Simulation summary

Q: What does HISS give for the (10-10) surface of Ti3Rh4Au (space group R-3m) (6.3 Å film) (remark: doubtful: it includes the strain energy of another functional's geometry)?
A: The surface energy is 2.2 J/m².

Experiment gives bulk CdS (phase not stated) a band gap of 2.4 eV (direct, bulk).
Task: estimate the HSE06 hybrid DFT result for CdS (11-20) (space group #160) (d_slab = 10.3 Å).
Answer: calculated band gap 2.6 eV

Task: estimate the DFT (PBEsol) result for a neutral Zn interstitial in LaZnGa3 (space group #107) (25-atom supercell).
Answer: density of states within about 0.4 eV of the Fermi level 0.324 states/eV per atom

Q: What does DFT (PBEsol) give for Ba2Ag3Se2S2 (space group #139)?
A: The calculated band gap is 0.0 eV.

Q: What does r2SCAN meta-GGA give for Ra2Sn (111) (space group #225) (d_slab = 19.6 Å)?
A: The calculated smallest direct gap is 0.476 eV.

Q: What does BEEF-vdW give for the (100) surface of SrPdCuGe2 (space group I-4m2) (8.6 Å film) (remark: doubtful: it includes the strain energy of another functional's geometry)?
A: The surface energy is 0.9 J/m².

Q: What does DFT (PBEsol) give for a La dopant on a Sr site in SrMgNiGa (space group #160) (on 1 of 8 sublattice sites)?
A: The substitution energy is -0.1 eV.

Task: estimate the DFT (PBEsol) result for a slab model of the (10-10) surface of Hf6ZnSn2 (roughly 13 angstroms thick, using the ordered phase's crystallographic axes, outermost tin atoms replaced by lead).
Answer: mean distance to the nearest neighbour 2.804 Å, height between the outermost atoms 11.57 Å and distance from a replaced site to the nearest atom of the rest of the film 2.942 Å

Q: What does HSE06+SOC give for a neutral Br-site vacancy (next to 3 V) in a sheet of V2CdBr6 (27-atom supercell) (remark: not the ground state)?
A: The electron affinity is 3.2 eV.

Q: What does rMS-RPBEl give for ordered In0.2Al0.8P0.2As0.8 (space group #8) (remark: doubtful)?
A: The mean electron mass is 0.34 electron masses.

Q: What does DFT (PBEsol) give for Ti2TaNi (space group P4/mmm) (remark: doubtful: it relaxed to a cell whose proportions differ from the given one's by over 8%)?
A: The bulk modulus is 162 GPa.

Q: What does SevenNet-0 (machine-learned potential) give for LiBa2RuO6 (space group Fm-3m)?
A: The energy of formation is -1.9 eV per atom.

Task: estimate the r2SCAN meta-GGA result for CdInGaGeN4 (space group #82).
Answer: hole mass (harmonic mean over directions) 0.266 m_e, shear modulus (Hill average) 76.20 GPa, Young's modulus (Hill average) 198.0 GPa, energy of mixing from CdIn2GeN4 and CdGa2GeN4 in the I-42m structure -6.595 meV/atom, Poisson's ratio (Hill average) 0.299 and longitudinal speed of sound in a polycrystal 6.319 km/s

Q: What does HSEsol give for the (11-20) surface of Hg2Zn2SeTe3 (space group P3m1) (4.4 Å film)?
A: The electron affinity is 3.4 eV.

Q: What does TASK give for an ultrathin sheet of Th2S2SeH2 (space group #166) (3 ML)?
A: The electron affinity is 4.0 eV.

Q: What does DFT (PBEsol) give for the (11-20) surface of MgCdS2 (space group R3m) (10.2 Å film)?
A: The electron affinity is 3.9 eV.

Task: estimate the PBEsol+DMFT result for As substituting for Se (site 6 of 8) in TiVSn2Se8 (space group P1) (1 in 16).
Answer: largest lasting moment of a d shell in the paramagnet 1.471 μB and largest instantaneous moment of a d shell 2.200 μB

Q: What does r2SCAN meta-GGA give for a neutral Ag vacancy (14-fold site) in Mg4Ag3Ge (space group R-3m) (32-atom cell, from the pure elements)?
A: The defect formation energy is 0.3 eV.

Q: What does HSE06 hybrid DFT give for Cu2ZnSiSe2Te2 (space group #5)?
A: The calculated widest gap near the Fermi level is 1.418 eV and the calculated gap between filled and empty levels is 1.418 eV.

Task: estimate the vdW-DF-cx result for a (100) film of Ti2Pd2In (about 11 Å thick (on the ordered crystal's own axes), with Pt for the outermost Pd) (remark: doubtful: the cells may be in different spin or electronic states, so their differences needn't come from the stated change).
Answer: work function 3.7 eV

Task: estimate the r2SCAN+rVV10 result for a Sr dopant on a K site in cubic K2MnF6 (on 1 of 8 sublattice sites).
Answer: substitution energy -2.6 eV

Q: What does r2SCAN meta-GGA give for Cr substituting for Zr in Zr2Si (space group I4/mcm) (25% Cr)?
A: The density of states within about 0.4 eV of the Fermi level is 0.589 states/eV per atom, the spin polarisation near the Fermi level is 22.72 %, the net spin moment of the cell is 1.877 μB and the largest spin moment on one atom is 3.302 μB.

Task: estimate the DFT (PBEsol) result for Co6TiSi4 (space group #187).
Answer: volume 11 Å³ per atom

Task: estimate the HSE06 hybrid DFT result for a neutral As-site vacancy in Hf6PdAs2 (space group #157) (27-atom supercell, referenced to the pure elements) (remark: doubtful: it includes the strain energy of another functional's geometry).
Answer: defect formation energy 5.0 eV